- KLaZr2O6 (space group #25), at a pressure of 4 GPa: MACE-MPA-0 (machine-learned potential) volume per atom 14 A^3/atom
- ordered Sn0.5Si0.5O2 (space group #51): PBE+D3 (remark: doubtful: it includes the strain energy of another functional's geometry) formation energy per atom -1.9 eV/atom
- W2MoO9 (space group #123), at a pressure of 4 GPa: PBEsol volume per atom 14 A^3/atom
- CsLuC2O6 (space group #15): PBE+D3(BJ) volume per atom 15 A^3/atom